DFT results

Calculations on Sr9CaSi6 (C2/m) with PBEsol yield a unit-cell edge length a of 11.17 angstrom, a b lattice parameter of 15.68 angstrom and a c-axis length of 7.897 angstrom.
Calculations on Au substituting for Ni in L12 Ni3Ge (Pm-3m) (8.33% Au) with r2SCAN yield a unit-cell edge length a of 3.589 angstrom, an average bond length at the dopant site (12 nearest neighbors) of 2.607 angstrom and a change in average atomic volume of 4.846 %.